MnWP2 (space group P63/mmc) by WC -> N(E) within ~0.2 eV of EF 0.495 states/eV per atom, maximum local spin moment 1.627 μ_B